## transition state for inward diffusion of P at Al3Sc(111) with mixed Al/Sc termination, between the most stable adsorbed and absorbed (≤ 2.15 Å deep) states of P, at 1.1 atoms/nm²
rev-vdW-DF2 results
remark: the saddle leads to a state with a displaced host atom
maximum host-atom displacement Δr_max: 0.92 Å
host-lattice strain energy: 1.71 eV

## atomic C on the Si/Ti-terminated C54-TiSi2(131) surface, axes a < b < c, 1.4 C atoms/nm², most stable site
rev-vdW-DF2 results
maximum host-atom displacement Δr_max: 0.91 Å
host-lattice strain energy: 0.72 eV

## interstitial N in the Cu(111) subsurface, N adlayer at 9.9 at./nm² (5 at./cell), most weakly held atom buried at its energetically preferred site 2.15–4.3 Å down, rest of the layer still on the surface
rev-vdW-DF2 results
remark: the layer reconstructs the surface, and other reconstructions may be lower; metastable, as a structure with two adatoms bonded lies lower
maximum host-atom displacement induced by all N atoms in the cell: 1.44 Å
lattice distortion energy of the host per cell, induced by all N atoms together: 3.18 eV